Computed values

Calculations on the reaction H2O* + O* → 2 OH* on Ir(111) precovered with 9.7 O per nm² (1.03 nm² cell) with harmonic transition-state theory on rev-vdW-DF2 (remark: this method missed its lab check on clean surfaces' barriers; the layer rearranges into a higher form than its reference, and a lower one may exist; the search may have missed a lower arrangement of the layer) yield a log10 of the forward rate constant in s⁻¹ (200 °C, per site at unit coverages) of 11.6, a log10 of the forward rate constant in s⁻¹ (300 °C, per site at unit coverages) of 11.7, a log10 of the forward rate constant in s⁻¹ (400 °C, per site at unit coverages) of 11.8 and a log10 of the backward rate constant in s⁻¹ (300 °C, per site at unit coverages) of 11.5.
With r2SCAN on r2SCAN+rVV10 geometries, we obtain for a surface O atom (bonded to 2 Ta, and to Zr of the adsorbate; 1.7 Å below the adsorbate-free surface's top heavy atom) beside the adsorbed product of the step O-Zr(NMe2)3* + H2O → O-Zr(NMe2)2(OH)* + HNMe2 (earlier: Zr(NMe2)4 binds at O-H and loses NMe2 as HNMe2) on Ta2O5 (amorphous, 4.7 surface OH per nm²) (coverage 0.79 per nm²) (remark: one small patch, and a learned potential made the glass; the surface is metastable, as it has a lower form; one NMe2 had taken a further hydrogen beforehand, which the equation doesn't show; the product may have lower forms) a Bader charge of O (ground state) of -1.27 e and a Bader charge of O (with the core hole, counting its charge) of -0.79 e.
With r2SCAN with a full core hole, we obtain for an O atom (neighbours Zn at 1.98 Å (which has 4 O), Ga at 2.00 Å (5 O), Zn at 2.05 Å (4 O), In at 2.28 Å (6 O)) in amorphous In-Ga-Zn oxide (In:Ga:Zn = 2:1:3) (defect-free, quenched sample 6, 1 eV broadening, energy scale calibrated to ZnO's measured peak) (remark: such values missed their lab check; a learned potential made the glass) an onset of the O K-edge absorption (where the cross-section reaches 0.25 Mb) of 532.38 eV, a centroid of the O K-edge absorption (over 528 to 548 eV) of 538.06 eV, a peak energy of the O K-edge absorption (1st of 3 peaks) of 534.1 eV, a peak energy of the O K-edge absorption (2nd of 3 peaks) of 535.5 eV and a peak energy of the O K-edge absorption (3rd of 3 peaks) of 541.8 eV.
Calculations on a vacancy of C next to interstitial H in 3C-SiC (space group F-43m) (3C polytype, charge +1, Cs but nearly C2v symmetry, local vibrational mode: the highest of 2, mainly a stretch of Si-H) with DFT-r2SCAN (remark: rough, as the stretch pulls hard on its neighbours) yield an isotope shift of the harmonic wavenumber (D in place of the defect's H) of -402.9 cm-1 and a harmonic H/D wavenumber ratio (D in place of the defect's H) of 1.362.
With DFT-r2SCAN, we obtain for an O atom (bonded to 1 Ga and 2 Zn; 2.95 Å from the defect) at an O vacancy with one H 3.1 Å away (charge -1; as H on metal; the missing O was bonded to 2 Ga and 1 Zn; the metals nearest to the vacant site are In at 1.8 Å, Zn at 2.1 Å, Ga at 2.7 Å, In at 3.0 Å and Ga at 3.1 Å) in amorphous oxide with a metal composition of In:Ga:Zn = 1:1:2 (remark: not checked against measurements; a learned potential made the glass; it may ionize in a larger cell; metals trap two of the electrons, and in HSE06 such forms are almost never as stable as charge +1; without the cell's charged background, about 0.2 eV higher per unit of positive charge; with the core hole its sign may differ) an initial-state O 1s binding-energy shift (relative to its element's mean in the defect-free film) of -0.07 eV and an initial-state O 1s binding-energy shift (relative to the same atom without the defect) of 0.01 eV.
With r2SCAN+rVV10 on rev-vdW-DF2 geometries, we obtain for an ordered monolayer of the phosphonic acid C8H19O3P (R-PO(OH)2 → RPO3* + H2, R = octyl) on bare Ni(111) (3.85 molecules per nm², 1 per cell) (remark: not checked against measurements) a reaction energy per molecule (from the uncoated surface and the gas, negative if favourable) of -1.49 eV and a work function of the uncoated surface of 5.03 eV.
Calculations on an O atom (neighbours Ga at 1.86 Å (which has 4 O), Ga at 1.93 Å (3 O), Ga at 1.94 Å (5 O); 2.71 Å from the defect) at an O vacancy holding one H (charge 0; as H on metal; the missing O was bonded to 2 Ga and 1 Zn; nearest metals Ga at 1.6 Å, Zn at 2.1 Å, Ga at 2.8 Å, Ga at 3.1 Å and Ga at 3.2 Å) in a-GaZnO (Ga:Zn = 5:1) with HSE06 on r2SCAN geometries (remark: a learned potential made the glass; this form is never the stable one in HSE06) yield a net s spin on the atom (in its PAW sphere) of 0.012 electrons and a net p spin on the atom (in its PAW sphere) of 0.058 electrons.
Calculations on gas-phase ligand exchange between InH2(CH3) and SiH4 to form InH3 and SiH3CH3 with ωB97M-V//ωB97X-D3(BJ) yield a Eckart tunneling factor at the highest transition state (100 °C) of 1.2, a Eckart tunneling factor at the highest transition state (200 °C) of 1.1, a Eckart tunneling factor at the highest transition state (300 °C) of 1.1 and a Eckart tunneling factor at the highest transition state (400 °C) of 1.
Calculations on Ru_3/GaAs(110) (clean surface) (lowest form found, including any reaction with the surface) with rev-vdW-DF2 (remark: the same calculation in r2SCAN+rVV10 missed its lab check; an atom lies within the surface; it reacts with the surface, and a lower structure may well be missing) yield a binding energy per atom against isolated adatoms (positive if bound) of 0.73 eV.
With DFT-r2SCAN, we obtain for the recoil ejection of H2O from the surface of rearranged form of amorphous HfO2 with F, then modified (added HF: 1.7 per nm²) (kick along the outward normal to the group H2O as a whole, which has 1 O-Hf bond to the surface and whose O lies 0.58 Å below the highest atom, 1.19 nm² cell at 0 K) (remark: a learned potential made the glass) a length of its O-Hf bond to the surface (before the kick) of 2.24 Å, a mean O-H bond length within the group (before the kick) of 0.98 Å, a total Bader charge of the group (before the kick) of 0.08 e, a Bader charge of the kicked O (before the kick) of -1.34 e and a mean Bader charge of the Hf bonded to it (before the kick) of 2.76 e.
Calculations on the N-Si pair (N_O–Si_Al) in α-Al2O3 (space group R-3c, rhombohedral) (charge -2, C1 symmetry) with DFT-r2SCAN yield a bond length N-Si (at the defect) of 1.688 Å and a net spin moment of 0 μB.
With PW6B95-D3(BJ)//ωB97X-D3(BJ), we obtain for the oxidative addition reaction NiCl2 + SiHCl3 → NiH(SiCl3)Cl2 in the gas phase (remark: the same calculation in ωB97M-V missed its lab check on activation energies; the saddle lies below the product; part of the path wasn't followed, so the barrier may be higher; a far lower saddle may exist) a transition-state enthalpy at 298 K (relative to the separated reactants, triplet path) of 212.3 kJ/mol.
With DFT-r2SCAN, we obtain for a perfect crystal of hcp Ru (pulled normal to (11-22) at 0 K with the lateral lattice held and no shear, in its smallest cell, which allows no slip, tension positive) a normal stress (at 0% strain) of 0.1 GPa, a normal stress (at 3% strain) of 16.2 GPa, a normal stress (at 6% strain) of 28.3 GPa, a normal stress (at 9% strain) of 37.1 GPa, a normal stress (at 12% strain) of 43.0 GPa and a normal stress (at 15% strain) of 46.6 GPa.
Calculations on B at an interstitial site in WN (space group Pm-3m, cubic) (most stable site, B next to 6 W) with DFT-r2SCAN yield a Bader charge of B of -1.01 e and a Bader volume of B of 8.3 Å³.
With DFT (LDA), we obtain for tin-doped zinc blende ZnO, 2.08% of cation sites, with vacancy compensation on 2.08% of cation sites (stress-free, one quasi-random Zn46SnO48 cell) (remark: not checked against measurements) an energy relative to the wurtzite phase of 22.8 meV per formula unit.
With LAK ΔSCF on r2SCAN geometries, we obtain for an O atom (neighbours Ga at 1.82 Å (which has 4 O), Ga at 1.86 Å (4 O), Zn at 1.93 Å (3 O); 2.8 Å from the defect) at an O vacancy holding one H (charge +1; as H on metal; the missing O was bonded to 2 Ga and 1 Zn; nearest metals Ga at 1.8 Å, Zn at 2.0 Å, Ga at 3.1 Å, Ga at 3.5 Å and Zn at 3.6 Å) in a-GaZnO (Ga:Zn = 1:1) (remark: not checked against measurements; a learned potential made the glass; without the cell's charged background, about 0.2 eV higher per unit of positive charge) a core-level O 1s binding-energy shift (relative to its element's mean in the defect-free film) of 0.41 eV.
Calculations on a C atom (in C5HF6O2, which has no bond to the surface; bonded to 3 F and C; one of 2 alike) of reacted hexafluoroacetylacetone (enol) (split into C5HF6O2 (with no bond to the surface) and H (on N)) on GaN(0001) with 75% NH2 and 25% NH3 on the top-layer Ga sites (coverage 0.95 per nm²) with r2SCAN on r2SCAN+rVV10 geometries (remark: the slab has an unscreened polarization field; other products may be lower) yield a Bader charge of C (ground state) of 1.81 e, a Bader charge of C (with the core hole, counting its charge) of 0.88 e, an adsorbate's gain of Bader electrons with the core hole (which overstates the charge transfer) of 0.08 and a range of the initial-state C 1s shifts over the like atoms (highest less lowest) of 0.14 eV.
With HSE06 on r2SCAN geometries, we obtain for a Ga atom (with a share of the trapped electrons; neighbours O at 1.88, 1.95 and 1.97 Å; nearest metal Ga at 2.42 Å; 1.38 Å from the defect) at an O vacancy with one H 2.1 Å away (charge -1; as H on metal; the missing O was bonded to 3 Ga; the metals nearest to the vacant site are Ga at 1.4 Å, Ga at 1.6 Å, Ga at 2.2 Å, Ga at 3.2 Å and Ga at 3.6 Å) in amorphous Ga2O3 (remark: such values missed their lab check; a learned potential made the glass; metals trap two of the electrons) a quadrupole coupling C_Q of ⁷¹Ga of -19.1 MHz and a field-gradient asymmetry η of 0.79.
With HISS, we obtain for Zn on the Ti site in tetragonal TiSrO3 (net spin 1 μB at charge -1 and 0 μB at charge -2) (remark: one charge is never the lowest (negative U); depends on the cell's size; the host itself traps this carrier about as well; may include a distortion of the host itself; this method missed its lab check) a transition level above valence band (-1/-2) of 0.70 eV and a transition level below conduction band (-1/-2) of 3.35 eV.
Calculations on substitutional iron (Fe_Ga) near the interface in an amorphous SiO2-on-InGaZnO4 stack, both layers amorphous (2.6 Å into the amorphous InGaZnO4 from interface 1) with DFT-r2SCAN (remark: one site in one model; one charge is only metastable; the glass itself may hold the carrier) yield a transition level above valence band of amorphous InGaZnO4 (+2/+1) of -0.05 eV.
Calculations on Si–O bond cleavage in Si(OH)3-OSi(OSiH3)3 (a cluster model of SiO2) by H3PO4 in aqueous solution (3 further explicit waters, etchant at 1 mol/L, associative path) with PBE0-D3(BJ)/SMD//B3LYP-D4 (remark: this method missed its lab check; the change with temperature is unreliable) yield a log10 of the Eyring rate per bond in s⁻¹ (80 °C, 1 mol/L of etchant) of 0.6 and a log10 of the Eyring rate per bond in s⁻¹ (160 °C, 1 mol/L of etchant) of 0.8.
With PBEsol on rescaled r2SCAN geometries, we obtain for a free-standing (112) nanofilm (thickness 0.66 nm) of NbP (space group I41md, tetragonal) (6 atomic layers, unlike faces with the top one Nb-terminated, with 3.4 Cl atoms/nm² adsorbed in an ordered layer on the top face) (remark: functionals differ widely on its moments) a density of states at the Fermi level (per atom of the conductor) of 0.788 states/(eV atom).
Calculations on a Zn atom (bonded to 4 O; 2.74 Å from the defect) at interstitial H (charge +1; as a hydroxyl; nearest metals In at 2.4 Å, Zn at 2.4 Å, In at 2.7 Å, Zn at 2.7 Å and In at 2.7 Å) in amorphous In-Zn oxide (In:Zn = 1:1) with DFT-r2SCAN (remark: not checked against measurements; a learned potential made the glass; without the cell's charged background, about 0.2 eV higher per unit of positive charge; with the core hole its sign may differ) yield an initial-state Zn 1s binding-energy shift (relative to its element's mean in the defect-free film) of 0.13 eV and an initial-state Zn 1s binding-energy shift (relative to the same atom without the defect) of 0.07 eV.
With DFT-r2SCAN, we obtain for an O atom (bonded to 3 Ga; 2.49 Å from the defect) at an O vacancy with one H 2.2 Å away (charge -1; as H on metal; the missing O was bonded to 2 Ga and 1 Zn; the metals nearest to the vacant site are Ga at 1.2 Å, Zn at 1.9 Å, Ga at 2.4 Å, Ga at 2.7 Å and Zn at 3.1 Å) in a-GaZnO (Ga:Zn = 2:1) (remark: such values missed their lab check; a learned potential made the glass; metals trap two of the electrons) a quadrupole coupling C_Q of ¹⁷O of 5.57 MHz and a field-gradient asymmetry η of 0.26.
With DFT-HSE06, we obtain for the vacancy-F pair (V_Ge–F_i) in Ge (at the measured lattice, charge 0, spin 1/2, about Cs symmetry, nucleus: Ge with 3 Ge at 2.46 to 2.57 Å and 1 F at 2.82 Å, 3.75 Å from the atom with the most spin, mean of 2 alike) (remark: sensitive to the k-mesh; rough, as it's sensitive to the k-mesh; the isotropic part lacks core polarization) an isotropic ⁷³Ge hyperfine coupling a of -20.5 MHz and an axial ⁷³Ge hyperfine coupling b (A∥ = a + 2b) of 0.47 MHz.
Calculations on a C atom (in C2H7Si; bonded to 3 H and Si; one of 2 alike) of reacted SiHMe3 (split into C2H7Si (on N and Si) and CH3 (on Si)) on bare β-Si3N4(0001) (coverage 0.67 per nm²) with r2SCAN ΔSCF on r2SCAN+rVV10 geometries (remark: not checked against measurements; the surface is metastable, as it has a lower form; other products may be lower) yield a core-level C 1s binding-energy shift (relative to C bonded to 3 H and Si in gaseous SiHMe3) of -0.02 eV, an initial-state part of the C 1s shift (relative to C bonded to 3 H and Si in gaseous SiHMe3) of 1.29 eV and a final-state (screening) part of the C 1s shift (relative to C bonded to 3 H and Si in gaseous SiHMe3) of -1.31 eV.
Calculations on the O-O pair (O_As–O_As) in AlAs (charge +2, C2v symmetry, local vibrational mode: the 5th highest of 10 found about its light atoms) with DFT-r2SCAN (remark: further local modes may be missing; may lie within the host's longitudinal optical band) yield a share of the mode's kinetic energy (on an Al 1.94 Å from the defect's O, the 4th highest in share of 4 such) of 0.06, a share of the mode's kinetic energy (on an Al 1.90 Å from the defect's O) of 0.05, a share of the mode's kinetic energy (on a nearby Al, the 2nd highest in share of 3 such) of 0.03 and a share of the mode's kinetic energy (on a nearby Al, the 3rd highest in share of 3 such) of 0.03.
With rev-vdW-DF2, we obtain for the reaction CH2C(O)CHC(C)O* → CH2C(O)CHCO* + C* on Rh(100) a C-C distance in the transition state (breaking bond) of 1.82 Å, a magnitude of the transition state's imaginary frequency (rigid slab) of 422 cm-1, a net Bader charge on the adsorbate in the transition state of -1.03 e and a zero-point correction to the forward barrier of -0.06 eV.
Calculations on the etch reaction ZnF2(s) + 2 PMe3(g) → ZnF2(PMe3)2(g) of bulk ZnF2 (space group P42/mnm) with HSE06-D3(BJ)//r2SCAN+rVV10 (remark: only r2SCAN+rVV10 has a lab check's verdict) yield an overall reaction energy per atom removed of 0.62 eV.
With r2SCAN+rVV10, we obtain for the reaction GaCl2* + H* → GaCl* + HCl(g) (elimination from an adsorbed fragment; the group's Cl leaves with the other site's H) at two bonded surface atoms (Al-H and N-GaCl2) on otherwise uncovered AlN(10-10) (1.23 nm² cell) (remark: its k-points omit Γ, so the gap may be too wide; the surface rearranged as it relaxed) a calculated gap of the thin slab with its surface states (before the step) of 2.88 eV and a calculated gap of the thin slab with its surface states (after the step, with any gaseous product gone) of 2.99 eV.
With r2SCAN molecular dynamics, we obtain for one impact of a neutral 25 eV Xe atom on Si(100)-(2×1) surface with all dimers doubly occupied by Cl (one per dimer atom) (incident along the normal, aimed at a point 0.1 Å from the highest Si atom, on a line that passes 0.75 Å from Cl 1.9 Å above the top and 0.10 Å from Si at the top, slab at 0 K) (remark: not checked against measurements; one trajectory, not a mean) a kinetic energy of the reflected Xe of 2.83 eV, a share of its energy that the reflected Xe keeps of 11.3 %, an exit angle of the reflected Xe (from the normal) of 10 degrees and a scattering angle of the reflected Xe (from its incident direction) of 170 degrees.
With DFT-r2SCAN, we obtain for a Zn atom (with a share of the trapped electrons; neighbours O at 1.99, 2.04 and 2.09 Å; nearest metal Ga at 2.36 Å; 4.92 Å from the defect) at interstitial H (charge -1; as a hydroxyl; nearest metals Zn at 2.4 Å, Ga at 2.4 Å, Ga at 2.6 Å, Ga at 2.8 Å and Zn at 3.1 Å) in amorphous oxide with a metal composition of In:Ga:Zn = 1:3:6 (remark: not checked against measurements; a learned potential made the glass; metals trap two of the electrons, and in HSE06 such forms are almost never as stable as charge +1; without the cell's charged background, about 0.2 eV higher per unit of positive charge; with the core hole its sign may differ) an initial-state Zn 1s binding-energy shift (relative to its element's mean in the defect-free film) of 0.54 eV and an initial-state Zn 1s binding-energy shift (relative to the same atom without the defect) of 0.11 eV.